First-principles data

Crystal; Space group; Functional; Calculated band gap [eV]
ordered Mg0.5Zn0.5P2; Pc; r²SCANh; 2.11
NaLuTe2; R-3m; HSE06; 1.89
Li2TiN2; P-3m1; DD-r²SCANH; 1.94
AgCsSiCl6; P-1; r²SCAN; 2.91
NaSi2BO6; C2; r²SCAN; 6.17
BaHF3; P21/m; G0W0 with spin-orbit coupling; 11.52
Mg4RbSb3; P4/mmm; HSE06; 1.35
In2MgSe4; P-42m; an optimally tuned hybrid with spin-orbit coupling; 2.44